DFT results

We ran LC-ωPBE on a C dangling bond (backed by three Si, a C adatom over a second-layer C) near the interface of SiO2 on the polar faces of 4H-SiC (0.5 Å into the amorphous SiO2 from interface 1, the Si face, (0001), of 4H-SiC against SiO2, total charge 0, reaction: C• + HF → C-F + H) (remark: one path at one site in one model; the released atom ends up bonded, not free; an end point may not be fully relaxed; the path dips below its start; not checked against measurements) and found that its reaction energy (final less initial state) is -0.63 eV.
When a free-standing rutile (P42/mnm) SnO2(110) slab with 6 cation layers (2×1 cell, bare, doped with 1 Ge for Sn per 43 Å² cell, dopants in the second cation layer) is calculated with one-shot HSE06 on r²SCAN+rVV10 orbitals and geometries (remark: not checked against measurements; the k-mesh can miss a band edge), the ionisation energy (face near the dopants) is 8.72 eV, the ionisation energy (far face) is 8.63 eV, the electron affinity (face near the dopants) is 6.39 eV, the electron affinity (far face) is 6.30 eV and the theoretical band gap (counting any surface states) is 2.3 eV.
When an extra Ir atom in organosilicate glass (SiCOH) with CH2 as a quarter of its bridges (charge +1, Fermi level at mid-gap, mean over cells' lowest sites) is calculated with r²SCAN+rVV10 on r²SCAN geometries (remark: not checked against measurements; the glass is a bond-switching model), the solution energy (against bulk Ir) is 4.35 eV and the solution energy (against a free Ir atom) is -3.23 eV.
When the wet-etch step in which aqueous HF2⁻ breaks the Si-O bond of the SiO2 cluster model SiF3-OSiH3 (4 further explicit waters, etchant at 1 mol/L, associative path) is calculated with r²SCAN-D4/SMD//B3LYP-D4 (remark: this method missed its lab check), the Gibbs energy of the product complex relative to the separated reactants (25 °C) is -47.3 kJ/mol.
We ran r²SCAN on HSE06 geometries on an yttrium–oxygen defect pair (Y_Al–O_i) in alpha-aluminum oxide (charge +2, spin 1, about C1 symmetry, nucleus: O with 1 O at 1.38 Å and 3 Al at 1.88 to 2.04 Å, 5.26 Å from the atom with the most spin) (remark: in a test radical the isotropic part was over 25% off the all-electron value) and found that its isotropic ¹⁷O hyperfine coupling a is -4.62 MHz and its axial ¹⁷O hyperfine coupling b (A∥ = a + 2b) is -6.63 MHz.
We ran HSE06-D3(BJ)//r²SCAN+rVV10 on the etch step (*Ge)2(*GeF)GeF + H(g) → (*Ge)2GeHF + *GeF• (H• breaking the Ge-Ge dimer bond) on Ge(100)-(2×1):F with one F per dimer atom (1.28 nm² cell) (remark: not checked against measurements) and found that its reaction energy (from the separated reactants to the product) is -1.81 eV.
When Mn substituting for In at the P core of a 30° Shockley partial in InP (indium phosphide) in F-43m (Burgers vector 1/6⟨112⟩, line along ⟨110⟩, glide plane (111), core structure: glide set, with its core atoms paired along the line, one defect per 16.7 Å of line) is calculated with r2SCAN (remark: this method missed its lab check in Si; includes the potential of a charged line, which depends on the cell), the binding energy to the dislocation (positive if they attract, charge -1) is 0.31 eV.
We ran HSE06 on a vanadium-for-hafnium substitution in hafnon (hafnium silicate) (charge 0, spin 1/2, about D2d symmetry, nucleus: Si with 4 O at 1.63 Å, 2.94 Å from the atom with the most spin, mean of 2 alike) (remark: the isotropic part lacks core polarization) and found that its principal ²⁹Si hyperfine value (smallest in size) is -1.76 MHz, its principal ²⁹Si hyperfine value (middle in size) is -2.31 MHz and its principal ²⁹Si hyperfine value (largest in size) is -4.07 MHz.